DFT results

Al2Sc intermetallic (Fd-3m, cubic), freestanding 0.62-nm-thick (110)-oriented thin film, atomic layers: 5, termination: Al on both faces; PBEsol on rescaled r2SCAN geometries (remark: functionals differ widely on its moments); maximum magnetic moment per atomic site 0.00 μB
AlH(CH3)2* on Al/Ru-terminated RuAl(110); detailed balance with unit sticking on optB88-vdW//rev-vdW-DF2 (remark: the same calculation in rev-vdW-DF2 missed its lab check on binding energies; some starts fell apart, so it may be short-lived); common logarithm of the desorption rate coefficient k_des in s⁻¹ at 200 °C -10.2; common logarithm of the desorption rate coefficient k_des in s⁻¹ at 300 °C -5.3; common logarithm of the desorption rate coefficient k_des in s⁻¹ at 400 °C -2.0
aqueous cleavage of the Si-H bond of Si(CH3)3-H (a cluster model of hydrogen-rich SiC or SiCO) by HF, explicit solvation by 3 extra waters, 1 molar etchant, direct channel, not via an adduct; ωB97M-V/C-PCM//B3LYP-D4 (remark: this method missed its lab check); Gibbs free energy barrier at 25 °C (largest rise from the reactants or any preceding minimum) 141.9 kJ/mol; log10(k_Eyring/s⁻¹) per bond at 25 °C with 1 mol/L etchant -12.1
(101) surface of α-cristobalite SiO2 with a single-silanol density of 4.9 nm⁻², O atom (in C6H13O3V; bonded to V) of the adsorbed product of the step O-VO(OiPr)2* + H → O-VO(OiPr)(OCMe2)* + H2 (earlier: VO(OiPr)3 binds at O-H and loses OiPr as iPrOH), coverage 0.61 × 10¹⁴ cm⁻²; PBEsol ΔSCF on r2SCAN+rVV10 geometries (remark: not checked against measurements; the product may have lower forms); core-level O 1s binding-energy shift (relative to O bonded to V in gaseous VO(OiPr)3) -0.73 eV